{"compound": "CoAsS", "space_group": "Pca21", "method": "DFT-r2SCAN", "strongest Raman line [cm-1]": 259, "strongest Raman line percent of area": 15, "strongest Raman line efficiency [×10⁻⁹ per cm per sr]": 2800, "total Raman efficiency [×10⁻⁹ per cm per sr]": 19000, "mean electronic permittivity": 18.54}
{"compound": "ordered Cd₀.₅Zn₀.₅Te", "space_group": "R3m", "method": "r2SCAN+rVV10 and r2SCAN", "strongest Raman line [cm-1]": 125, "strongest Raman line percent of area": 81, "strongest Raman line efficiency [×10⁻⁹ per cm per sr]": 320, "total Raman efficiency [×10⁻⁹ per cm per sr]": 390, "mean electronic permittivity": 7.74}
{"compound": "BiB2O4F", "space_group": "P32", "method": "DFT-r2SCAN", "strongest Raman line [cm-1]": 170, "strongest Raman line percent of area": 22, "strongest Raman line efficiency [×10⁻⁹ per cm per sr]": 120, "total Raman efficiency [×10⁻⁹ per cm per sr]": 550, "mean electronic permittivity": 3.62}
{"compound": "ZnGa₂SeS₃", "space_group": "P1", "method": "DFT-r2SCAN", "strongest Raman line [cm-1]": 215, "strongest Raman line percent of area": 29, "strongest Raman line efficiency [×10⁻⁹ per cm per sr]": 670, "total Raman efficiency [×10⁻⁹ per cm per sr]": 2300, "mean electronic permittivity": 5.80}
{"compound": "Sr₂Bi₂O₂Te₃", "space_group": "C2/m", "method": "r2SCAN+rVV10 and r2SCAN", "strongest Raman line [cm-1]": 61, "strongest Raman line percent of area": 36, "strongest Raman line efficiency [×10⁻⁹ per cm per sr]": 31000, "total Raman efficiency [×10⁻⁹ per cm per sr]": 86000, "mean electronic permittivity": 11.45}
{"compound": "RbCa(CO₃)F", "space_group": "P6̄2m", "method": "DFT-r2SCAN", "strongest Raman line [cm-1]": 65, "strongest Raman line percent of area": 31, "strongest Raman line efficiency [×10⁻⁹ per cm per sr]": 36, "total Raman efficiency [×10⁻⁹ per cm per sr]": 120, "mean electronic permittivity": 2.34}
{"compound": "La₄As₂O₄S₅", "space_group": "P1", "method": "DFT-r2SCAN", "strongest Raman line [cm-1]": 385, "strongest Raman line percent of area": 9, "strongest Raman line efficiency [×10⁻⁹ per cm per sr]": 540, "total Raman efficiency [×10⁻⁹ per cm per sr]": 6000, "mean electronic permittivity": 5.76}
{"compound": "Li₄Ca₃Si₂N₆", "space_group": "C2/m", "method": "DFT-r2SCAN", "strongest Raman line [cm-1]": 583, "strongest Raman line percent of area": 20, "strongest Raman line efficiency [×10⁻⁹ per cm per sr]": 52, "total Raman efficiency [×10⁻⁹ per cm per sr]": 260, "mean electronic permittivity": 4.61}
{"compound": "VFe₄AlSi₂", "space_group": "R3̄m", "method": "DFT-r2SCAN", "strongest Raman line [cm-1]": 385, "strongest Raman line percent of area": 54, "strongest Raman line efficiency [×10⁻⁹ per cm per sr]": 8900, "total Raman efficiency [×10⁻⁹ per cm per sr]": 16000, "mean electronic permittivity": 29.33}
{"compound": "W₃Te₂Se₄", "space_group": "P6̄m2", "method": "r2SCAN+rVV10 and r2SCAN", "strongest Raman line [cm-1]": 184, "strongest Raman line percent of area": 73, "strongest Raman line efficiency [×10⁻⁹ per cm per sr]": 6300, "total Raman efficiency [×10⁻⁹ per cm per sr]": 8500, "mean electronic permittivity": 12.41}
{"compound": "SrCaTi₂O₆", "space_group": "Pmc2₁", "method": "DFT-r2SCAN", "strongest Raman line [cm-1]": 63, "strongest Raman line percent of area": 15, "strongest Raman line efficiency [×10⁻⁹ per cm per sr]": 1300, "total Raman efficiency [×10⁻⁹ per cm per sr]": 8800, "mean electronic permittivity": 5.44}
{"compound": "K₄BaV₂S₈", "space_group": "Ibam", "method": "r2SCAN+rVV10 and r2SCAN", "strongest Raman line [cm-1]": 431, "strongest Raman line percent of area": 31, "strongest Raman line efficiency [×10⁻⁹ per cm per sr]": 1900, "total Raman efficiency [×10⁻⁹ per cm per sr]": 6100, "mean electronic permittivity": 4.46}
{"compound": "Nb₂Si₂O₈(SO₄)", "space_group": "Cc", "method": "DFT-r2SCAN", "strongest Raman line [cm-1]": 1056, "strongest Raman line percent of area": 19, "strongest Raman line efficiency [×10⁻⁹ per cm per sr]": 110, "total Raman efficiency [×10⁻⁹ per cm per sr]": 600, "mean electronic permittivity": 3.17}
{"compound": "BaAgB₃S₆", "space_group": "Cc", "method": "DFT-r2SCAN", "strongest Raman line [cm-1]": 135, "strongest Raman line percent of area": 10, "strongest Raman line efficiency [×10⁻⁹ per cm per sr]": 190, "total Raman efficiency [×10⁻⁹ per cm per sr]": 1900, "mean electronic permittivity": 4.55}
{"compound": "double perovskite Ba₂InNbO₆", "method": "DFT-r2SCAN", "strongest Raman line [cm-1]": 108, "strongest Raman line percent of area": 48, "strongest Raman line efficiency [×10⁻⁹ per cm per sr]": 84, "total Raman efficiency [×10⁻⁹ per cm per sr]": 180, "mean electronic permittivity": 4.53}
{"compound": "AgScCr₂O₈", "space_group": "I4̄m2", "method": "DFT-r2SCAN", "strongest Raman line [cm-1]": 911, "strongest Raman line percent of area": 29, "strongest Raman line efficiency [×10⁻⁹ per cm per sr]": 3900, "total Raman efficiency [×10⁻⁹ per cm per sr]": 14000, "mean electronic permittivity": 5.78}
{"compound": "Rb₂SiAs₂", "space_group": "Ibam", "method": "r2SCAN+rVV10 and r2SCAN", "strongest Raman line [cm-1]": 61, "strongest Raman line percent of area": 29, "strongest Raman line efficiency [×10⁻⁹ per cm per sr]": 700, "total Raman efficiency [×10⁻⁹ per cm per sr]": 2400, "mean electronic permittivity": 5.48}
{"compound": "Li₂TaNbO₆", "space_group": "R3", "method": "DFT-r2SCAN", "strongest Raman line [cm-1]": 609, "strongest Raman line percent of area": 22, "strongest Raman line efficiency [×10⁻⁹ per cm per sr]": 860, "total Raman efficiency [×10⁻⁹ per cm per sr]": 3900, "mean electronic permittivity": 4.79}
{"compound": "ordered In₁.₇₅Ga₀.₂₅O₃", "space_group": "C2/c", "method": "DFT-r2SCAN", "strongest Raman line [cm-1]": 500, "strongest Raman line percent of area": 22, "strongest Raman line efficiency [×10⁻⁹ per cm per sr]": 42, "total Raman efficiency [×10⁻⁹ per cm per sr]": 190, "mean electronic permittivity": 4.30}
{"compound": "Ca₃GeN₃", "space_group": "R3̄", "method": "DFT-r2SCAN", "strongest Raman line [cm-1]": 652, "strongest Raman line percent of area": 34, "strongest Raman line efficiency [×10⁻⁹ per cm per sr]": 6600, "total Raman efficiency [×10⁻⁹ per cm per sr]": 19000, "mean electronic permittivity": 5.89}
{"compound": "Mg₂HgZnS₄", "space_group": "I4̄2m", "method": "DFT-r2SCAN", "strongest Raman line [cm-1]": 50, "strongest Raman line percent of area": 31, "strongest Raman line efficiency [×10⁻⁹ per cm per sr]": 470, "total Raman efficiency [×10⁻⁹ per cm per sr]": 1500, "mean electronic permittivity": 5.08}
{"compound": "Ba₂SrSc₂O₆", "space_group": "I4/mmm", "method": "DFT-r2SCAN", "strongest Raman line [cm-1]": 619, "strongest Raman line percent of area": 21, "strongest Raman line efficiency [×10⁻⁹ per cm per sr]": 66, "total Raman efficiency [×10⁻⁹ per cm per sr]": 320, "mean electronic permittivity": 3.95}
{"compound": "AgZnPS₄", "space_group": "Pna2₁", "method": "DFT-r2SCAN", "strongest Raman line [cm-1]": 409, "strongest Raman line percent of area": 23, "strongest Raman line efficiency [×10⁻⁹ per cm per sr]": 930, "total Raman efficiency [×10⁻⁹ per cm per sr]": 4000, "mean electronic permittivity": 5.81}
{"compound": "Y₂Ni₂O₇", "space_group": "Fd3̄m", "method": "r2SCAN+U and r2SCAN", "strongest Raman line [cm-1]": 633, "strongest Raman line percent of area": 39, "strongest Raman line efficiency [×10⁻⁹ per cm per sr]": 3900, "total Raman efficiency [×10⁻⁹ per cm per sr]": 9900, "mean electronic permittivity": 10.54}
{"compound": "MoO₃", "space_group": "Pc", "method": "r2SCAN+rVV10 and r2SCAN", "strongest Raman line [cm-1]": 796, "strongest Raman line percent of area": 16, "strongest Raman line efficiency [×10⁻⁹ per cm per sr]": 2900, "total Raman efficiency [×10⁻⁹ per cm per sr]": 18000, "mean electronic permittivity": 5.48, "experiment": "MoO3 (Pnma): electronic permittivity = 5.7"}
{"compound": "La₂AgInS₅", "space_group": "Cmc2₁", "method": "DFT-r2SCAN", "strongest Raman line [cm-1]": 310, "strongest Raman line percent of area": 22, "strongest Raman line efficiency [×10⁻⁹ per cm per sr]": 1000, "total Raman efficiency [×10⁻⁹ per cm per sr]": 4700, "mean electronic permittivity": 7.53}
{"compound": "SrLaPSe", "space_group": "R3m", "method": "r2SCAN+rVV10 and r2SCAN", "strongest Raman line [cm-1]": 169, "strongest Raman line percent of area": 50, "strongest Raman line efficiency [×10⁻⁹ per cm per sr]": 1100, "total Raman efficiency [×10⁻⁹ per cm per sr]": 2100, "mean electronic permittivity": 7.36}
{"compound": "BPSe₄", "space_group": "I4̄", "method": "DFT-r2SCAN", "strongest Raman line [cm-1]": 194, "strongest Raman line percent of area": 33, "strongest Raman line efficiency [×10⁻⁹ per cm per sr]": 3600, "total Raman efficiency [×10⁻⁹ per cm per sr]": 11000, "mean electronic permittivity": 7.02}
{"compound": "Zn2GaPN4", "space_group": "I-4", "method": "DFT-r2SCAN", "strongest Raman line [cm-1]": 617, "strongest Raman line percent of area": 43, "strongest Raman line efficiency [×10⁻⁹ per cm per sr]": 39, "total Raman efficiency [×10⁻⁹ per cm per sr]": 90, "mean electronic permittivity": 5.13}
{"compound": "Ag₂B₂Se₃S", "space_group": "C2", "method": "DFT-r2SCAN", "strongest Raman line [cm-1]": 309, "strongest Raman line percent of area": 14, "strongest Raman line efficiency [×10⁻⁹ per cm per sr]": 400, "total Raman efficiency [×10⁻⁹ per cm per sr]": 2800, "mean electronic permittivity": 7.92}
{"compound": "open-framework Si (Si24)", "method": "DFT-r2SCAN", "strongest Raman line [cm-1]": 481, "strongest Raman line percent of area": 23, "strongest Raman line efficiency [×10⁻⁹ per cm per sr]": 1100, "total Raman efficiency [×10⁻⁹ per cm per sr]": 5000, "mean electronic permittivity": 11.38, "experiment": "Si (Fd-3m): electronic permittivity = 11.7 (from n squared)"}
{"compound": "BaAu₂F₁₂", "space_group": "P4̄m2", "method": "r2SCAN+rVV10 and r2SCAN", "strongest Raman line [cm-1]": 595, "strongest Raman line percent of area": 33, "strongest Raman line efficiency [×10⁻⁹ per cm per sr]": 500, "total Raman efficiency [×10⁻⁹ per cm per sr]": 1500, "mean electronic permittivity": 2.47}